First-principles data

With ωB97X-D3(BJ), we obtain for gaseous Ni(O2CH)⁺ (triplet, cation of: (formato)nickel) a Ni-O distance (center to ligand) of 1.920 Å and a O-Ni-O angle of 68 degrees.
Calculations on gaseous Ni(dmap)⁻ (triplet, anion of: (1-dimethylamino-2-propoxo)nickel) with ωB97X-D3(BJ) (remark: a ground state's spin is unsure) yield a Ni-O distance of 1.950 Å, a Ni-N distance of 2.146 Å and a N-Ni-O angle of 85 degrees.
Calculations on gaseous Ni(OH)2⁻ (doublet, anion of: dihydroxonickel) with ωB97X-D3(BJ) yield a Ni-O distance (center to ligand) of 1.826 Å and a O-Ni-O angle of 180 degrees.
With ωB97X-D3(BJ), we obtain for gaseous Ni(OH)2 (name: dihydroxonickel) a Ni-O distance (center to ligand) of 1.734 Å and a O-Ni-O angle of 180 degrees.
With ωB97X-D3(BJ), we obtain for the product complex of the gas-phase ligand exchange Ni(acac)2 + AlH3 → NiH(acac) + AlH2(acac) (triplet; acac: acetylacetonate) a Ni-O distance (bond that the reaction breaks) of 3.41 Å, a Ni-O Mayer bond order (bond that the reaction breaks) of 0.00, a Al-H distance (bond that the reaction breaks) of 3.32 Å, a Al-H Mayer bond order (bond that the reaction breaks) of 0.02, a Ni-H distance (bond that the reaction forms) of 1.55 Å and a Ni-H Mayer bond order (bond that the reaction forms) of 0.90.
With PBE0-D3(BJ), we obtain for gaseous NiO a Ni-O distance (centre to ligand) of 1.597 Å, an intrinsic atomic orbital charge on the central Ni of 0.70 e and a Bader charge on the central Ni of 0.69 e.
Calculations on gaseous Ni(OMe)⁻ (triplet, anion of: methoxonickel) with ωB97X-D3(BJ) (remark: a ground state's spin is unsure) yield a Ni-O distance of 1.866 Å.
Calculations on gaseous NiO2 (name: nickel dioxide) with ωB97X-D3(BJ) (remark: a ground state's spin is unsure) yield a Ni-O distance (center to ligand) of 1.722 Å and a O-Ni-O angle of 180 degrees.